When a single Bi adatom on Cu(100) is calculated with r²SCAN+rVV10, the energy change on exchange with a top-layer atom is 0.893 eV. When a single Ni adatom on Rh(100) is calculated with r²SCAN+rVV10 (remark: the program warned about an electronic state), the energy change on exchange with a top-layer atom is 0.329 eV. When a Ta monomer on Fe(100) is calculated with RPBE, the energy change on exchange with a top-layer atom is -0.811 eV. We ran GGA-PBEsol on a Si monomer on Pd(100) and found that its energy change on exchange with a top-layer atom is 0.258 eV.